DFT results

monoclinic ZrO2 (P21/c), La on Zr's site next to interstitial H, charge 0, atom: Zr with 7 O at 2.12 to 2.20 Å and 1 H at 2.32 Å, 2.3 Å from the defect
functional: r²SCAN
ground-state partial charge on zirconium from Bader analysis: 2.65 e
Zr Bader charge variation ΔQ with respect to the perfect lattice: -0.01 e